Computed values

Bismuth replacing silicon (Bi_Si) in orthorhombic silicon carbodiimide nitride (space group Aea2) was studied in DD-RSH-CAM, where its shortest Bi–N bond length, q = -2 equals 2.23 Å, its displacement of Bi from the lattice site in charge state -2 equals 1.04 Å, its shortest Bi–N bond length, q = -3 equals 2.24 Å and its displacement of Bi from the lattice site in charge state -3 equals 1.21 Å.